DFT results

cubic InAgZnCa in #216, cell parameters taken from CaAuAgIn by LDA (VWN) -> density of states within about 0.2 eV of the Fermi level 0.351 states/eV per atom, mean Fermi velocity 8.718 10⁵ m/s
BeZn4S5 in I-4m2, on the lattice of BeZn4Se5 by DFT-HSE06 -> calculated band gap 3.0 eV
orthorhombic InAlBaSe2Te2 in #40 by vdW-DF3-opt1 -> energy of formation -1.0 eV/atom
SrSnN2 in I-42d by DFT-HSE06 -> volume 17 Å³/atom
monoclinic Bi2Sb2SSeTe4 in #8 by r2SCAN+D3(BJ) -> mean distance from Sb to its 6 nearest neighbours 3.025 Å, mean distance from Bi to its 6 nearest neighbours 3.077 Å
K3LuBrCl5 in P1, on the lattice of Rb3LuBrCl5 by DFT-r2SCAN -> static permittivity 7
tetragonal BiHgNaS4 in #82 by DD-RSH-CAM -> calculated smallest direct gap 2.210 eV
ZnAl2Te4 in I-4 by HSE06@PBE -> calculated smallest direct gap 2.436 eV